Relaxed structures from a DFT study of the reaction O-Si(SiCl3)Cl2* + iPrOH → O-Si(SiCl3)Cl(OiPr)* + HCl (co-reactant's ligand exchange; following O-H* + Si2Cl6 → O-Si(SiCl3)Cl2* + HCl; the grafted Si is bonded to one O of the surface; SiCl3 = trichlorosilyl) on α-cristobalite SiO2(101) with 4.9 single silanols per nm²

They can include metastable forms, forms that only their symmetry keeps from distorting, and reference structures, such as a clean host or a free molecule. Many lattices were held, and may come from another functional. Learned potentials proposed many of the starting structures, and made any amorphous part.

A slab (3 C, 5 Cl, 23 H, 65 O and 34 Si atoms), relaxed in r2SCAN+rVV10 with the first 40 atoms held:
130
Lattice="12.8567 0 0 -2.0524 12.6918 0 0 0 25" pbc="T T F"
H 7.08 2.814 6
H 3.353 5.987 6
H -0.375 9.16 6
H 8.755 12.333 6
H 1.73 0.184 6.474
H 10.859 3.357 6.474
H 7.132 6.53 6.474
H 3.405 9.703 6.474
O 5.86 1.102 7.332
O 2.133 4.275 7.332
O 11.262 7.448 7.332
O 7.535 10.621 7.332
Si 6.589 2.542 7.355
Si 2.862 5.715 7.355
Si -0.866 8.888 7.355
Si 8.264 12.061 7.355
Si 2.254 0.294 7.843
O 9.266 0.518 7.774
Si 11.383 3.467 7.843
O 5.539 3.691 7.774
Si 7.656 6.64 7.843
O 1.812 6.864 7.774
Si 3.929 9.813 7.843
O 10.942 10.037 7.774
O 0 2.816 7.898
O 9.129 5.989 7.898
O 5.402 9.162 7.898
O 1.675 12.335 7.898
Si 5.232 0.017 8.345
O 2.383 1.84 8.29
Si 1.505 3.19 8.345
O 11.512 5.013 8.29
Si 10.634 6.363 8.345
O 7.785 8.186 8.29
Si 6.907 9.536 8.345
O 4.058 11.358 8.29
O 7.806 2.577 8.414
O 4.078 5.75 8.414
O 0.351 8.923 8.414
O 9.48 12.096 8.414
Si 9.106 1.722 8.846
O 10.41 2.674 8.866
Si 5.38 4.893 8.851
O 6.68 5.851 8.864
Si 1.649 8.065 8.852
O 2.953 9.021 8.867
Si 10.778 11.238 8.853
O -0.772 12.19 8.867
O 5.229 0.632 9.842
O 1.541 3.818 9.829
O 10.673 7.019 9.817
O 6.936 10.158 9.832
O 8.898 1.155 10.342
O 5.211 4.307 10.346
O 1.446 7.489 10.348
O 10.557 10.671 10.349
O 9.224 5.344 11.209
Si 4.594 0.421 11.311
O 0.116 2.152 11.273
Si 0.894 3.571 11.282
Si 10.004 6.763 11.256
O 5.443 8.558 11.298
Si 6.275 9.946 11.285
O 1.739 11.704 11.334
O -0.138 4.776 11.598
O 8.979 7.961 11.595
O 5.297 11.196 11.582
O 3.609 1.647 11.666
Si 9.44 1.375 11.851
Si 5.712 4.55 11.868
Si 1.938 7.674 11.878
Si 11.057 10.847 11.878
O 10.894 0.711 12.026
O 7.18 3.925 12.12
O 3.406 7.046 12.094
O -0.33 10.202 12.051
O 9.583 2.938 12.23
O 5.829 6.123 12.207
O 2.063 9.24 12.276
O -1.65 12.403 12.293
O 5.783 0.428 12.413
Si 12.426 1.094 12.377
O 2.054 3.616 12.405
Si 8.728 4.303 12.355
O 11.163 6.767 12.387
Si 4.938 7.461 12.385
O 7.435 9.943 12.41
Si 1.195 10.597 12.383
Si -0.379 5.894 12.744
Si 5.091 12.314 12.728
O 8.39 0.637 12.835
Si 3.393 2.797 12.798
O 4.668 3.795 12.84
O 0.891 6.895 12.839
Si 8.75 9.067 12.761
O 10.021 10.065 12.843
O -0.272 1.787 13.836
O 8.953 4.989 13.818
O 5.05 8.05 13.894
O 1.311 11.213 13.893
O 4.935 11.557 14.144
H 9.86 4.943 14.16
O -0.73 5.167 14.16
H 5.934 8.222 14.245
O 8.432 8.326 14.172
O 3.117 2.171 14.262
H -0.339 4.298 14.319
H 8.717 7.408 14.265
H 0.226 1.283 14.5
H 2.003 10.886 14.508
H 3.874 1.901 14.792
H 2.137 8.257 14.894
H 0.09 11.872 14.864
Cl 6.216 2.079 15.507
H 0.848 9.159 15.734
Si 4.648 11.229 15.684
O 3.195 10.496 15.768
Cl -0.802 12.268 15.758
C 1.761 8.57 15.869
H 1.505 7.672 16.435
Cl 6.105 10.024 16.452
C 2.813 9.355 16.615
H 3.711 8.74 16.729
Si 6.864 0.6 16.781
Cl 8.818 0.991 17.196
H 1.504 10.557 17.827
C 2.35 9.877 17.955
Cl 5.771 0.716 18.498
H 3.152 10.408 18.473
H 2.033 9.043 18.586

A slab (3 C, 5 Cl, 23 H, 65 O and 34 Si atoms), relaxed in r2SCAN+rVV10 with the first 40 atoms held:
130
Lattice="12.8567 0 0 -2.0524 12.6918 0 0 0 25" pbc="T T F"
H 7.08 2.814 6
H 3.353 5.987 6
H -0.375 9.16 6
H 8.755 12.333 6
H 1.73 0.184 6.474
H 10.859 3.357 6.474
H 7.132 6.53 6.474
H 3.405 9.703 6.474
O 5.86 1.102 7.332
O 2.133 4.275 7.332
O 11.262 7.448 7.332
O 7.535 10.621 7.332
Si 6.589 2.542 7.355
Si 2.862 5.715 7.355
Si -0.866 8.888 7.355
Si 8.264 12.061 7.355
Si 2.254 0.294 7.843
O 9.266 0.518 7.774
Si 11.383 3.467 7.843
O 5.539 3.691 7.774
Si 7.656 6.64 7.843
O 1.812 6.864 7.774
Si 3.929 9.813 7.843
O 10.942 10.037 7.774
O 0 2.816 7.898
O 9.129 5.989 7.898
O 5.402 9.162 7.898
O 1.675 12.335 7.898
Si 5.232 0.017 8.345
O 2.383 1.84 8.29
Si 1.505 3.19 8.345
O 11.512 5.013 8.29
Si 10.634 6.363 8.345
O 7.785 8.186 8.29
Si 6.907 9.536 8.345
O 4.058 11.358 8.29
O 7.806 2.577 8.414
O 4.078 5.75 8.414
O 0.351 8.923 8.414
O 9.48 12.096 8.414
Si 5.378 4.892 8.849
Si 9.109 1.723 8.852
O 10.411 2.677 8.864
O 6.679 5.849 8.865
Si 1.65 8.064 8.852
O 2.951 9.023 8.868
Si 10.777 11.239 8.852
O -0.771 12.187 8.868
O 5.246 0.627 9.838
O 1.544 3.817 9.832
O 10.68 7.02 9.814
O 6.898 10.171 9.832
O 5.184 4.299 10.338
O 1.457 7.474 10.344
O 10.541 10.68 10.349
O 8.935 1.171 10.358
O 0.141 2.101 11.238
O 9.228 5.326 11.176
Si 10.006 6.745 11.249
Si 4.597 0.42 11.294
Si 0.889 3.539 11.276
O 5.447 8.543 11.297
Si 6.258 9.944 11.298
O 1.729 11.708 11.335
O 3.593 1.644 11.61
O -0.157 4.723 11.615
O 8.978 7.94 11.588
O 5.263 11.164 11.664
Si 9.432 1.388 11.886
Si 5.7 4.534 11.855
Si 1.937 7.651 11.879
Si 11.045 10.832 11.879
O -0.338 10.186 12.022
O 10.895 0.747 12.116
O 7.171 3.913 12.068
O 3.409 7.041 12.116
O 5.822 6.102 12.199
O 9.566 2.95 12.28
Si 8.707 4.316 12.341
O 2.042 9.22 12.272
O -1.654 12.384 12.32
O 5.76 0.445 12.412
Si 12.442 1.09 12.386
O 2.035 3.567 12.421
O 11.166 6.742 12.376
Si 4.949 7.449 12.39
O 7.444 9.933 12.396
Si 1.186 10.577 12.356
Si -0.385 5.862 12.748
O 8.369 0.624 12.823
Si 3.398 2.767 12.767
O 4.657 3.774 12.832
O 0.89 6.858 12.824
Si 8.746 9.043 12.756
O 10.023 10.038 12.844
Si 5.055 12.317 12.782
O -0.209 1.804 13.839
O 8.896 5.084 13.768
O 5.09 8.022 13.897
O 1.386 11.086 13.905
H 0.667 1.73 14.239
O 3.13 2.042 14.2
H 9.739 4.94 14.22
O -0.718 5.158 14.177
H 8.647 7.356 14.218
H 5.974 8.237 14.225
O 8.422 8.295 14.16
O 4.838 11.648 14.225
H 1.169 11.994 14.152
H -0.416 4.25 14.302
H 3.876 1.867 14.79
H 2.723 7.831 14.816
H 2.628 10.497 14.946
Cl 6.995 2.652 15.209
H 1.206 8.66 15.263
C 2.123 8.202 15.647
O 3.367 10.26 15.562
Si 4.497 11.78 15.819
Cl 9.768 0.972 15.85
Cl 4.725 0.15 16.33
Si 7.76 1.066 16.3
H 1.835 7.352 16.268
C 2.919 9.181 16.478
H 3.854 8.725 16.804
Cl 5.627 10.627 17.142
H 1.241 10.249 17.32
C 2.152 9.744 17.651
H 2.754 10.446 18.229
Cl 7.618 1.592 18.279
H 1.866 8.919 18.309

A slab (3 C, 5 Cl, 23 H, 65 O and 34 Si atoms), relaxed in r2SCAN+rVV10 with the first 40 atoms held:
130
Lattice="12.8567 0 0 -2.0524 12.6918 0 0 0 25" pbc="T T F"
H 7.08 2.814 6
H 3.353 5.987 6
H -0.375 9.16 6
H 8.755 12.333 6
H 1.73 0.184 6.474
H 10.859 3.357 6.474
H 7.132 6.53 6.474
H 3.405 9.703 6.474
O 5.86 1.102 7.332
O 2.133 4.275 7.332
O 11.262 7.448 7.332
O 7.535 10.621 7.332
Si 6.589 2.542 7.355
Si 2.862 5.715 7.355
Si -0.866 8.888 7.355
Si 8.264 12.061 7.355
Si 2.254 0.294 7.843
O 9.266 0.518 7.774
Si 11.383 3.467 7.843
O 5.539 3.691 7.774
Si 7.656 6.64 7.843
O 1.812 6.864 7.774
Si 3.929 9.813 7.843
O 10.942 10.037 7.774
O 0 2.816 7.898
O 9.129 5.989 7.898
O 5.402 9.162 7.898
O 1.675 12.335 7.898
Si 5.232 0.017 8.345
O 2.383 1.84 8.29
Si 1.505 3.19 8.345
O 11.512 5.013 8.29
Si 10.634 6.363 8.345
O 7.785 8.186 8.29
Si 6.907 9.536 8.345
O 4.058 11.358 8.29
O 7.806 2.577 8.414
O 4.078 5.75 8.414
O 0.351 8.923 8.414
O 9.48 12.096 8.414
Si 9.109 1.722 8.848
Si 5.379 4.892 8.847
O 10.411 2.677 8.865
O 6.679 5.849 8.865
Si 1.651 8.064 8.857
O 2.952 9.024 8.866
Si 10.775 11.238 8.85
O -0.772 12.186 8.869
O 5.257 0.62 9.843
O 1.547 3.81 9.836
O 10.684 7.031 9.809
O 6.887 10.174 9.835
O 8.937 1.156 10.35
O 5.193 4.277 10.327
O 10.513 10.677 10.341
O 1.47 7.482 10.353
O 0.151 2.086 11.238
O 9.23 5.333 11.156
Si 10.011 6.75 11.241
Si 4.609 0.396 11.299
Si 0.897 3.525 11.281
O 5.463 8.545 11.318
Si 6.273 9.943 11.311
O 1.758 11.681 11.334
O 3.599 1.617 11.616
O -0.152 4.701 11.627
O 8.981 7.938 11.593
O 5.283 11.159 11.716
Si 5.716 4.522 11.839
Si 9.45 1.392 11.868
Si 1.95 7.653 11.894
O -0.33 10.159 11.941
Si 11.057 10.812 11.858
O 10.902 0.731 12.106
O 7.19 3.903 12.064
O 3.425 7.043 12.122
O 9.599 2.957 12.234
O 5.835 6.09 12.163
Si 8.727 4.314 12.318
O 2.033 9.213 12.31
O -1.641 12.363 12.306
O 5.767 0.433 12.428
Si 12.453 1.066 12.376
O 2.046 3.542 12.426
O 11.173 6.737 12.364
Si 4.968 7.436 12.4
O 7.473 9.946 12.394
Si 1.172 10.57 12.362
Si -0.382 5.857 12.743
O 8.374 0.667 12.827
Si 3.417 2.75 12.762
O 4.674 3.76 12.82
O 0.903 6.832 12.817
Si 8.763 9.044 12.759
O 10.052 10.022 12.846
Si 5.077 12.335 12.799
O -0.206 1.766 13.838
O 8.939 5.058 13.756
O 5.146 7.957 13.914
O 1.258 11.115 13.895
H 9.819 4.964 14.149
H 1.11 12.048 14.087
H 0.664 1.678 14.246
O 3.185 2.025 14.206
O -0.755 5.168 14.172
H 8.674 7.374 14.244
H 6.026 8.199 14.229
O 8.427 8.305 14.165
H -0.393 4.292 14.349
O 4.915 11.737 14.295
H 3.939 1.954 14.804
H 2.797 7.278 14.929
H 2.453 10.138 15.105
Cl 6.822 2.936 15.232
H 1.244 8.027 15.36
O 3.268 9.828 15.531
Cl 9.861 1.648 15.641
C 2.2 7.667 15.755
Si 4.811 12.157 15.847
Si 7.912 1.518 16.236
Cl 4.952 0.009 16.416
H 1.986 6.847 16.447
C 2.941 8.789 16.459
H 3.913 8.417 16.801
Cl 5.703 10.825 17.085
H 1.2 9.74 17.314
C 2.162 9.335 17.645
H 2.717 10.133 18.142
Cl 7.832 1.947 18.228
H 1.962 8.544 18.375

A slab (3 C, 5 Cl, 23 H, 65 O and 34 Si atoms), relaxed in r2SCAN+rVV10 with the first 40 atoms held:
130
Lattice="12.8567 0 0 -2.0524 12.6918 0 0 0 25" pbc="T T F"
H 7.08 2.814 6
H 3.353 5.987 6
H -0.375 9.16 6
H 8.755 12.333 6
H 1.73 0.184 6.474
H 10.859 3.357 6.474
H 7.132 6.53 6.474
H 3.405 9.703 6.474
O 5.86 1.102 7.332
O 2.133 4.275 7.332
O 11.262 7.448 7.332
O 7.535 10.621 7.332
Si 6.589 2.542 7.355
Si 2.862 5.715 7.355
Si -0.866 8.888 7.355
Si 8.264 12.061 7.355
Si 2.254 0.294 7.843
O 9.266 0.518 7.774
Si 11.383 3.467 7.843
O 5.539 3.691 7.774
Si 7.656 6.64 7.843
O 1.812 6.864 7.774
Si 3.929 9.813 7.843
O 10.942 10.037 7.774
O 0 2.816 7.898
O 9.129 5.989 7.898
O 5.402 9.162 7.898
O 1.675 12.335 7.898
Si 5.232 0.017 8.345
O 2.383 1.84 8.29
Si 1.505 3.19 8.345
O 11.512 5.013 8.29
Si 10.634 6.363 8.345
O 7.785 8.186 8.29
Si 6.907 9.536 8.345
O 4.058 11.358 8.29
O 7.806 2.577 8.414
O 4.078 5.75 8.414
O 0.351 8.923 8.414
O 9.48 12.096 8.414
Si 5.373 4.892 8.849
Si 1.652 8.064 8.846
Si 9.108 1.722 8.85
O 10.409 2.678 8.866
O 6.68 5.844 8.868
O 2.954 9.022 8.866
Si 10.778 11.237 8.855
O -0.774 12.191 8.866
O 5.273 0.648 9.829
O 1.529 3.836 9.824
O 10.684 6.988 9.832
O 6.905 10.175 9.832
O 5.136 4.313 10.338
O 1.473 7.441 10.323
O 10.559 10.666 10.349
O 8.936 1.161 10.356
O 0.134 2.144 11.249
O 1.724 11.708 11.242
Si 4.598 0.404 11.271
Si 0.891 3.578 11.28
O 9.215 5.351 11.256
Si 10.039 6.746 11.287
O 5.529 8.487 11.29
Si 6.292 9.916 11.3
O 3.604 1.629 11.6
O -0.142 4.765 11.643
O 9.029 7.963 11.611
O 5.258 11.099 11.693
Si 1.967 7.686 11.843
Si 9.435 1.381 11.881
Si 5.67 4.487 11.854
Si 11.091 10.847 11.871
O 7.14 3.836 11.988
O -0.299 10.202 12.026
O 10.9 0.759 12.125
O 3.433 7.052 12.099
O 2.105 9.259 12.153
O 9.532 2.94 12.295
Si 8.65 4.294 12.338
O 5.821 6.046 12.257
Si 1.237 10.61 12.338
O -1.637 12.409 12.265
O 5.764 0.406 12.398
Si 12.456 1.105 12.379
O 2.066 3.608 12.393
O 11.185 6.728 12.424
Si 4.975 7.416 12.375
O 7.477 9.948 12.396
O 8.372 0.601 12.82
Si 3.372 2.733 12.762
Si -0.321 5.903 12.791
O 0.914 6.948 12.814
Si 8.791 9.077 12.763
Si 5.058 12.291 12.762
O 4.655 3.719 12.853
O 10.062 10.073 12.855
O -0.201 1.783 13.847
O 8.779 5.051 13.777
O 1.471 11.222 13.813
O 5.124 8.046 13.878
H 0.709 1.816 14.179
O 3.022 2.01 14.176
H 6.024 8.207 14.197
O 8.435 8.347 14.174
H -0.681 4.322 14.323
O -0.414 5.246 14.265
H 8.816 7.471 14.315
O 4.887 11.659 14.252
H 3.452 1.17 14.383
H 1.98 10.608 14.405
H 8.494 4.547 14.548
H 3.736 9.096 14.701
H 2.384 7.388 14.975
H 0.345 8.784 14.972
O 2.918 9.384 15.142
Cl 6.944 2.792 15.34
Cl 10 1.503 15.616
C 2.295 8.204 15.705
Si 4.955 12.015 15.822
C 0.832 8.524 15.916
Si 8.082 1.346 16.269
H 0.315 7.657 16.334
H 0.722 9.365 16.608
Cl 3.094 12.329 16.593
H 4.064 7.613 16.795
Cl 5.886 10.493 16.791
C 3.007 7.816 16.986
H 2.558 6.917 17.417
H 2.939 8.628 17.716
Cl 8.038 1.69 18.273

A slab (3 C, 5 Cl, 23 H, 65 O and 34 Si atoms), relaxed in r2SCAN+rVV10 with the first 40 atoms held:
130
Lattice="12.8567 0 0 -2.0524 12.6918 0 0 0 25" pbc="T T F"
H 7.08 2.814 6
H 3.353 5.987 6
H -0.375 9.16 6
H 8.755 12.333 6
H 1.73 0.184 6.474
H 10.859 3.357 6.474
H 7.132 6.53 6.474
H 3.405 9.703 6.474
O 5.86 1.102 7.332
O 2.133 4.275 7.332
O 11.262 7.448 7.332
O 7.535 10.621 7.332
Si 6.589 2.542 7.355
Si 2.862 5.715 7.355
Si -0.866 8.888 7.355
Si 8.264 12.061 7.355
Si 2.254 0.294 7.843
O 9.266 0.518 7.774
Si 11.383 3.467 7.843
O 5.539 3.691 7.774
Si 7.656 6.64 7.843
O 1.812 6.864 7.774
Si 3.929 9.813 7.843
O 10.942 10.037 7.774
O 0 2.816 7.898
O 9.129 5.989 7.898
O 5.402 9.162 7.898
O 1.675 12.335 7.898
Si 5.232 0.017 8.345
O 2.383 1.84 8.29
Si 1.505 3.19 8.345
O 11.512 5.013 8.29
Si 10.634 6.363 8.345
O 7.785 8.186 8.29
Si 6.907 9.536 8.345
O 4.058 11.358 8.29
O 7.806 2.577 8.414
O 4.078 5.75 8.414
O 0.351 8.923 8.414
O 9.48 12.096 8.414
Si 9.11 1.724 8.847
Si 1.65 8.064 8.85
O 10.41 2.679 8.865
Si 5.375 4.893 8.852
O 6.68 5.846 8.866
O 2.954 9.021 8.867
Si 10.777 11.237 8.856
O -0.773 12.189 8.866
O 5.269 0.625 9.842
O 1.538 3.834 9.822
O 10.688 7.009 9.819
O 6.89 10.165 9.836
O 5.16 4.323 10.349
O 1.454 7.46 10.333
O 8.944 1.165 10.354
O 10.544 10.674 10.353
O 0.131 2.121 11.224
O 9.155 5.371 11.174
Si 9.989 6.759 11.244
Si 4.594 0.385 11.288
Si 0.875 3.561 11.262
O 5.443 8.531 11.307
Si 6.26 9.931 11.301
O 1.715 11.688 11.266
O 3.603 1.622 11.604
O -0.176 4.739 11.599
O 8.988 7.981 11.558
O 5.276 11.157 11.686
Si 9.436 1.429 11.874
Si 5.652 4.528 11.877
Si 1.911 7.674 11.87
Si 11.053 10.842 11.884
O -0.336 10.205 12.044
O 7.129 3.908 12.074
O 3.38 7.053 12.134
O 10.888 0.797 12.156
O 9.548 2.998 12.236
O 2.034 9.236 12.238
Si 8.658 4.342 12.326
O 5.776 6.092 12.267
O -1.675 12.402 12.295
O 5.743 0.384 12.435
Si 12.451 1.116 12.386
O 2.035 3.6 12.391
O 11.123 6.72 12.396
Si 4.916 7.453 12.402
O 7.441 9.929 12.399
Si 1.195 10.615 12.375
Si -0.404 5.866 12.744
O 8.353 0.69 12.821
Si 3.355 2.736 12.752
O 4.619 3.743 12.845
O 0.854 6.882 12.806
Si 8.754 9.054 12.751
Si 5.075 12.328 12.779
O 10.021 10.056 12.854
O -0.154 1.832 13.83
O 8.835 5.083 13.771
O 1.408 11.266 13.837
O 5.068 8.083 13.903
O 8.425 8.264 14.134
H 0.753 1.776 14.17
O 3.002 2.011 14.167
O -0.69 5.144 14.175
H 8.679 7.331 14.175
H 5.975 8.197 14.225
H -0.391 4.231 14.268
H 9.645 4.879 14.258
O 5.014 11.707 14.287
H 3.42 1.16 14.353
H 1.876 10.656 14.469
H 2.335 7.502 14.78
H 0.223 8.804 14.917
H 3.625 9.307 14.894
Cl 6.544 2.564 15.243
O 2.747 9.474 15.271
Cl 7.803 11.312 15.406
Cl 9.853 2.338 15.603
C 2.176 8.192 15.62
Si 5.891 11.978 15.629
C 0.692 8.403 15.82
H 0.207 7.453 16.059
Si 8.052 1.563 16.18
H 0.517 9.103 16.643
H 3.941 7.53 16.672
C 2.869 7.641 16.851
H 2.464 6.659 17.11
Cl 5.022 10.957 17.152
H 2.726 8.314 17.701
Cl 7.869 1.817 18.19

A slab (3 C, 5 Cl, 23 H, 65 O and 34 Si atoms), relaxed in r2SCAN+rVV10 with the first 40 atoms held:
130
Lattice="12.8567 0 0 -2.0524 12.6918 0 0 0 25" pbc="T T F"
H 7.08 2.814 6
H 3.353 5.987 6
H -0.375 9.16 6
H 8.755 12.333 6
H 1.73 0.184 6.474
H 10.859 3.357 6.474
H 7.132 6.53 6.474
H 3.405 9.703 6.474
O 5.86 1.102 7.332
O 2.133 4.275 7.332
O 11.262 7.448 7.332
O 7.535 10.621 7.332
Si 6.589 2.542 7.355
Si 2.862 5.715 7.355
Si -0.866 8.888 7.355
Si 8.264 12.061 7.355
Si 2.254 0.294 7.843
O 9.266 0.518 7.774
Si 11.383 3.467 7.843
O 5.539 3.691 7.774
Si 7.656 6.64 7.843
O 1.812 6.864 7.774
Si 3.929 9.813 7.843
O 10.942 10.037 7.774
O 0 2.816 7.898
O 9.129 5.989 7.898
O 5.402 9.162 7.898
O 1.675 12.335 7.898
Si 5.232 0.017 8.345
O 2.383 1.84 8.29
Si 1.505 3.19 8.345
O 11.512 5.013 8.29
Si 10.634 6.363 8.345
O 7.785 8.186 8.29
Si 6.907 9.536 8.345
O 4.058 11.358 8.29
O 7.806 2.577 8.414
O 4.078 5.75 8.414
O 0.351 8.923 8.414
O 9.48 12.096 8.414
Si 9.11 1.723 8.848
Si 1.65 8.062 8.85
O 10.409 2.679 8.864
Si 5.378 4.893 8.851
O 6.679 5.85 8.864
O 2.952 9.021 8.867
Si 10.779 11.237 8.855
O -0.774 12.192 8.866
O 5.235 0.625 9.842
O 1.538 3.841 9.82
O 10.671 7.028 9.812
O 6.892 10.172 9.833
O 5.189 4.317 10.35
O 1.462 7.436 10.325
O 8.948 1.156 10.351
O 10.563 10.666 10.351
O 0.125 2.154 11.236
O 9.163 5.389 11.182
Si 9.975 6.79 11.241
Si 4.573 0.436 11.301
Si 0.872 3.592 11.263
O 5.427 8.572 11.317
Si 6.247 9.968 11.297
O 1.689 11.747 11.359
O 3.599 1.688 11.608
O -0.176 4.778 11.586
O 8.968 8.005 11.57
O 5.259 11.199 11.653
Si 9.442 1.426 11.871
Si 5.678 4.556 11.876
Si 1.923 7.678 11.858
Si 11.068 10.853 11.882
O 7.149 3.94 12.118
O 3.387 7.049 12.138
O -0.329 10.207 12.076
O 10.897 0.795 12.153
O 9.561 2.998 12.212
O 5.803 6.128 12.224
O 2.062 9.25 12.159
Si 8.691 4.351 12.339
O -1.656 12.418 12.265
O 5.753 0.472 12.413
Si 12.458 1.124 12.382
O 2.026 3.647 12.398
O 11.121 6.769 12.382
Si 4.92 7.468 12.393
O 7.426 9.978 12.403
Si 1.208 10.601 12.409
Si -0.411 5.909 12.726
Si 8.739 9.098 12.748
O 8.36 0.691 12.82
Si 3.358 2.802 12.76
O 4.627 3.803 12.85
O 0.851 6.917 12.805
O 10.013 10.089 12.847
Si 5.059 12.364 12.752
O -0.143 1.815 13.837
O 8.926 5.063 13.789
O 5.074 8.064 13.907
O 1.448 11.132 13.912
O 8.39 8.342 14.146
H 0.766 1.763 14.171
O 3.005 2.105 14.188
H 9.818 4.976 14.157
O -0.742 5.192 14.152
H 8.695 7.431 14.247
H 5.97 8.271 14.211
O 4.92 11.706 14.23
H -0.372 4.313 14.304
H 3.563 1.388 14.511
H 1.887 10.481 14.508
H 3.578 8.806 14.872
H 1.715 6.667 15.048
Cl 6.806 2.821 15.285
O 2.75 9.135 15.265
Cl 9.959 1.753 15.554
H 3.389 6.509 15.62
Si 5.074 12.077 15.791
C 2.375 6.814 15.903
Si 8.048 1.489 16.204
C 2.373 8.264 16.353
H 1.351 8.572 16.599
Cl 3.225 12.226 16.648
H 2.043 6.161 16.715
Cl 6.164 10.61 16.682
H 4.301 8.189 17.315
C 3.274 8.484 17.554
H 3.279 9.532 17.856
Cl 8.011 1.811 18.215
H 2.937 7.877 18.4

A slab (3 C, 5 Cl, 23 H, 65 O and 34 Si atoms), relaxed in r2SCAN+rVV10 with the first 40 atoms held:
130
Lattice="12.8567 0 0 -2.0524 12.6918 0 0 0 25" pbc="T T F"
H 7.08 2.814 6
H 3.353 5.987 6
H -0.375 9.16 6
H 8.755 12.333 6
H 1.73 0.184 6.474
H 10.859 3.357 6.474
H 7.132 6.53 6.474
H 3.405 9.703 6.474
O 5.86 1.102 7.332
O 2.133 4.275 7.332
O 11.262 7.448 7.332
O 7.535 10.621 7.332
Si 6.589 2.542 7.355
Si 2.862 5.715 7.355
Si -0.866 8.888 7.355
Si 8.264 12.061 7.355
Si 2.254 0.294 7.843
O 9.266 0.518 7.774
Si 11.383 3.467 7.843
O 5.539 3.691 7.774
Si 7.656 6.64 7.843
O 1.812 6.864 7.774
Si 3.929 9.813 7.843
O 10.942 10.037 7.774
O 0 2.816 7.898
O 9.129 5.989 7.898
O 5.402 9.162 7.898
O 1.675 12.335 7.898
Si 5.232 0.017 8.345
O 2.383 1.84 8.29
Si 1.505 3.19 8.345
O 11.512 5.013 8.29
Si 10.634 6.363 8.345
O 7.785 8.186 8.29
Si 6.907 9.536 8.345
O 4.058 11.358 8.29
O 7.806 2.577 8.414
O 4.078 5.75 8.414
O 0.351 8.923 8.414
O 9.48 12.096 8.414
Si 5.373 4.892 8.849
Si 1.653 8.063 8.848
Si 9.109 1.723 8.85
O 10.41 2.678 8.866
O 6.681 5.844 8.868
O 2.954 9.023 8.866
Si 10.778 11.237 8.854
O -0.774 12.191 8.866
O 5.271 0.652 9.827
O 1.529 3.835 9.824
O 10.681 6.987 9.833
O 6.908 10.175 9.831
O 5.136 4.312 10.338
O 1.479 7.44 10.325
O 10.557 10.667 10.349
O 8.937 1.166 10.358
O 1.707 11.726 11.239
Si 4.591 0.415 11.268
O 0.122 2.158 11.257
Si 0.886 3.589 11.28
O 9.208 5.358 11.265
Si 10.034 6.752 11.288
O 5.521 8.496 11.291
Si 6.287 9.923 11.296
O 3.603 1.646 11.596
O -0.138 4.785 11.636
O 9.026 7.973 11.608
O 5.255 11.112 11.673
Si 1.967 7.7 11.847
Si 9.431 1.386 11.885
Si 5.667 4.494 11.854
Si 11.086 10.853 11.872
O 7.136 3.839 11.995
O -0.305 10.209 12.032
O 10.895 0.765 12.134
O 3.43 7.062 12.116
O 2.108 9.276 12.13
O 5.818 6.054 12.248
O 9.527 2.945 12.302
Si 8.645 4.298 12.345
Si 1.232 10.619 12.332
O -1.642 12.417 12.26
O 5.756 0.412 12.396
Si 12.451 1.112 12.383
O 2.059 3.619 12.395
O 11.178 6.737 12.427
Si 4.975 7.424 12.38
O 7.469 9.956 12.396
O 8.364 0.606 12.82
Si 3.367 2.746 12.761
Si -0.322 5.919 12.788
O 0.904 6.973 12.819
Si 8.785 9.085 12.76
Si 5.051 12.295 12.75
O 4.65 3.731 12.856
O 10.054 10.082 12.855
O 8.77 5.052 13.787
O 1.475 11.229 13.808
O -0.201 1.782 13.854
O 5.142 8.048 13.882
H 0.711 1.819 14.181
O 3.017 2.016 14.173
H 6.044 8.23 14.184
O 8.424 8.352 14.169
O 4.88 11.646 14.231
H -0.669 4.329 14.317
O -0.408 5.254 14.259
H 8.795 7.471 14.306
H 3.451 1.178 14.374
H 1.986 10.616 14.392
H 8.506 4.537 14.559
H 3.692 8.921 14.776
O 2.888 9.344 15.125
H 2.082 6.747 15.161
Cl 6.999 2.733 15.378
H 0.37 8.605 15.463
Cl 10.028 1.38 15.636
Si 4.944 11.952 15.808
H 3.675 6.887 15.938
C 2.609 7.106 16.049
C 2.374 8.592 16.244
Si 8.11 1.254 16.289
C 0.905 8.937 16.359
H 0.763 10.016 16.467
Cl 3.087 12.278 16.589
Cl 5.837 10.385 16.746
H 2.238 6.55 16.914
H 2.903 8.933 17.148
H 0.463 8.445 17.228
Cl 8.074 1.575 18.298
